Calculated properties

We ran DFT-PBE on a neutral Li interstitial in Cs2PtCl6 (space group Fm-3m) (36-atom cell) and found that its maximum host-atom displacement is 0.487 angstrom.
When HfZrTi2N4 (space group P2/m) is calculated with DFT-PBE, the a is 5.383 angstrom, the unit-cell edge length b is 3.136 angstrom and the cell parameter along the c axis is 5.431 angstrom.